DFT results

Crystal  Space group  Theory  Remark  Energy of mixing from Li and Zn in the P63/mmc structure [meV/atom]
LiZn  Cmmm  PBEsol  doubtful: it includes the strain energy of another functional's geometry  -157.0